At the rVV10 level, Ni₂AgGe in P4/mmm shows a cell volume per atom of 14 Å3/atom.

According to SG4, In₃B₂AsSb₄ in R3m has a DOS near EF (about ±0.2 eV) of 0.199 states/eV per atom.